Simulation summary

Within one-shot HSE06 on r2SCAN+rVV10 orbitals and geometries, a free-standing (111) film of 5 cation layers cut from rhombohedral (R3) HfO2 (indexed on a 5.1 × 5.1 × 5.1 Å cell, at +1.5% biaxial strain, bare, faces named by its polarization as cut) (remark: not checked against measurements; the film left that phase as it relaxed, and what it became depends on the search) is found to have a (E_slab − N·E_bulk)/(2A), with E_bulk at the same strain as the slab of 0.871 J/m2 and an energy above the unstrained bulk P21/c phase of 471.6 meV per cation.